Sr2HfZn (space group I4/mmm) by r²SCAN -> energy of formation 0.63 eV per atom
VTeF (space group Cmc2$_1$, orthorhombic) by r2SCAN+rVV10 -> energy of formation -1.76 eV per atom
MnIrGe (space group Pnma, orthorhombic) by r2SCAN+rVV10 -> density 11.80 g/cm³, energy above competing phases 11 meV/atom, cohesive energy 5.45 eV/atom, states at Fermi level 0.23 per eV per atom
Ta15MnC16 (space group Im-3m) by r²SCAN -> shear modulus 211 GPa, Young's modulus 519 GPa